{"compound": "TiNbN2", "space_group": "P4/mmm", "method": "RPBE", "ΔE_f [eV per atom]": -1.38}
{"compound": "zinc-blende CSn", "space_group": "F-43m, no. 216", "method": "DFT-PBE", "ΔE_f [eV per atom]": 0.75}
{"compound": "AlNSn3", "space_group": "Pm-3m, no. 221", "method": "LAK", "ΔE_f [eV per atom]": 0.80}
{"compound": "Na7O6V", "space_group": "R3, no. 146", "method": "PBE+U", "ΔE_f [eV per atom]": -1.74}
{"compound": "In3P2Sb", "space_group": "P3m1, no. 156", "method": "PBE+D2", "remark": "doubtful: it includes the strain energy of another functional's geometry", "ΔE_f [eV per atom]": 0.09}
{"compound": "BiGaInP", "space_group": "Cm, no. 8", "method": "DFT-PBE", "ΔE_f [eV per atom]": -0.09}
{"compound": "AlBa2O6Ta", "space_group": "Fm-3m, no. 225", "method": "DFT-PBEsol", "ΔE_f [eV per atom]": -3.12}
{"compound": "W3Nb4", "space_group": "R3m", "method": "PET-OMat-S (machine-learned potential)", "ΔE_f [eV per atom]": 0.34}
{"compound": "C2HfZr", "space_group": "P4/mmm, no. 123", "method": "PET-OMat-S (machine-learned potential)", "ΔE_f [eV per atom]": -0.96}
{"compound": "Mg2S3SeZn2", "space_group": "P3m1, no. 156", "method": "DFT-PBEsol", "ΔE_f [eV per atom]": -1.07}
{"compound": "NaBe2BO3F2", "space_group": "R32", "method": "revPBE+D3(BJ)", "remark": "doubtful: it includes the strain energy of another functional's geometry", "ΔE_f [eV per atom]": -2.69}
{"compound": "As6Cd2Ni3Si3", "space_group": "I-43m, no. 217", "method": "DFT-PBE", "ΔE_f [eV per atom]": 0.02}
{"compound": "NbRe2", "space_group": "P-3m1, no. 164", "method": "PBEsol+SOC", "remark": "doubtful: it includes the strain energy of another functional's geometry", "ΔE_f [eV per atom]": 0.13}
{"compound": "BaO6RuSrTi", "space_group": "P4_2/mmc, no. 131", "method": "DFT-PBE", "ΔE_f [eV per atom]": -2.45}
{"compound": "Cu3Pd3Si2", "space_group": "Pmmm, no. 47", "method": "DFT-PBEsol", "ΔE_f [eV per atom]": -0.32}
{"compound": "Se2Zr", "space_group": "P4_2/nmc, no. 137", "method": "optB88-vdW", "ΔE_f [eV per atom]": -1.14}
{"compound": "MoS2Se2W", "space_group": "P3m1, no. 156", "method": "r²SCAN+D3(BJ)", "ΔE_f [eV per atom]": -0.85}
{"compound": "N2TaW", "space_group": "Imm2, no. 44", "method": "DFT-PBEsol", "ΔE_f [eV per atom]": -0.85}
{"compound": "AlO6ScY2", "space_group": "P-6m2, no. 187", "method": "DFT-PBEsol", "ΔE_f [eV per atom]": -3.46}
{"compound": "F4PbSr", "space_group": "R-3m, no. 166", "method": "PET-MAD-S 1.6 (machine-learned potential)", "ΔE_f [eV per atom]": -3.44}
{"compound": "S3SeSnTi", "space_group": "P3m1, no. 156", "method": "PBE+D3(BJ)", "ΔE_f [eV per atom]": -0.89}
{"compound": "B2NP", "space_group": "P-4m2, no. 115", "method": "PW91", "ΔE_f [eV per atom]": -0.45}
{"compound": "RbCuInN2", "space_group": "P-4m2", "method": "DFT (LDA)", "ΔE_f [eV per atom]": 0.29}
{"compound": "SrAl2B2O7", "space_group": "R32", "method": "DFT-PBEsol", "ΔE_f [eV per atom]": -2.91}